1. cubic Sc2O3 (Ia-3), Na on Sc's site, on the 8a site with 6 O neighbours at a mean 2.12 Å: DD-RSH-CAM distance from the Na atom to its nearest neighbour, O (charge -2) 2.32 Å, displacement of the Na atom from the lattice site (charge -2) 0.00 Å